| compound | space group | method | result |
|---|---|---|---|
| Y₃InN | Pm3̄m | DFT (r2SCAN) | ΔR between polarizations at 633 nm 0 points |
| NaSrB12 | Fm-3m | DFT (r2SCAN) | ΔR between polarizations at 633 nm 0 points; avg. imaginary dielectric constant from band-to-band transitions (800–2500 nm) 5.3; average 700–1350 nm optical absorption per particle volume for a small spherical nanoparticle in water 29.5 μm² per μm³; average 400–700 nm optical absorption per particle volume for a small spherical nanoparticle in water 2.5 μm² per μm³ |
| PbLa2O2 | I4/mmm | r2SCAN+rVV10 | ΔR between polarizations at 633 nm 12 points |
| Y₃Se₂S | Immm | DFT (r2SCAN) | ΔR between polarizations at 633 nm 13 points |